First-principles data

compound & symmetry & method & remark & result \\
\hline
AgBi & P2$_{1}$/m, No. 11 & r²SCAN+rVV10 & - & plasma frequency 7.26 eV; rms Fermi velocity 10.5 ×10⁵ m/s; resistivity times mean free path 10.1 ×10⁻¹⁶ Ω m²; lowest plasma frequency 7.01 eV; highest plasma frequency 7.56 eV; resistivity times mean free path along best axis 9.56 ×10⁻¹⁶ Ω m² \\
Ba2SmRuO6 & Fm-3m & r²SCAN shifted to the HSE06 gap & 4f levels left out & refractive index at long wavelengths 2.25; electronic permittivity 5.06; refractive index at 589 nm 2.39; onset of direct absorption at 1 per μm 2.96 eV; theoretical onset above band gap 0.73 eV; onset of direct absorption at 10 per μm 3.05 eV \\
C$_{8}$H$_{16}$CuIN$_{4}$S$_{2}$ & C2/c, No. 15 & r²SCAN+rVV10 & - & field gradient Vzz (Cu) 9.59 ×10²¹ V/m²; field gradient's asymmetry (Cu) 0.66; quadrupole coupling size (Cu) 51.0 MHz; highest NQR line (Cu) 27.3 MHz; field gradient Vzz (S) 21.1 ×10²¹ V/m²; field gradient's asymmetry (S) 0.18 \\
Al$_{6}$CoSr & P4/mmm, No. 123 & r2SCAN & - & wavelength (dip in reflectance) 730 nm; reflectance (dip in reflectance) 40 % \\